DFT results

Within transition-state theory on optB88-vdW//r²SCAN+rVV10 (no better than guessing on published processes), the initial uptake of trichloro(cyclopentadienyl)hafnium after the inhibitor bis(dimethylamino)dimethylsilane (100 Pa; a layer with a one-molecule gap in each cell wherever it stays) on pristine W(110) compared with an amorphous Si3N4 surface carrying 4.3 NH2 and 4.3 NH groups per nm² (P_prec = 10 Pa) (remark: r2SCAN+rVV10 missed its lab check on sticking probabilities; first steps on ideal surfaces, not a film's selectivity; one patch of a glass that a learned potential made; the slab has a lower form; this approach missed its lab check on selectivity; uptake on W(110) may be too high) is found to have a log10 of the uptake rate on W(110) over that on Si3N4 (150 °C) of 0.4, a log10 of the uptake rate on W(110) over that on Si3N4 (250 °C) of 1.5 and a log10 of the uptake rate on W(110) over that on Si3N4 (350 °C) of 2.3.